Computed values

| Crystal | Symmetry | System | Theory | Mean atomic volume [Å³ per atom] |
|---|---|---|---|---|
| As2CdK2Zn | P-6m2, #187 | - | PET-MAD-S 1.6 (machine-learned potential) | 28.1 |
| Fe4PtNi5 | P2/m | -3% biaxial strain in the (100) plane | EAM (force field) | 10.9 |